| Crystal | Symmetry | Method | Result |
|---|---|---|---|
| Ga<sub>6</sub>Rb<sub>2</sub>CsGe<sub>7</sub>As<sub>4</sub> | F-43m | r2SCAN+rVV10 | mass density 5.30 g/cm3; atomisation energy per atom 3.35 eV per atom; density of states at the Fermi level 0.176 per eV per atom |
| InCuIr<sub>2</sub>Hf<sub>3</sub>Sb<sub>2</sub> | Imm2 | r2SCAN | mass density 12.05 g/cm3; energy above the lowest-energy combination of other phases 28 meV atom⁻¹; atomisation energy per atom 5.72 eV per atom |